Calculated properties

TiIr$_8$ in I4/mmm by r2SCAN -> lattice parameter a 8.173 Å, unit-cell edge length c 3.866 Å, ρ 20.39 g/cc, mean nearest-neighbour (NN) spacing 2.704 Å, shortest nearest-neighbor distance 2.704 Å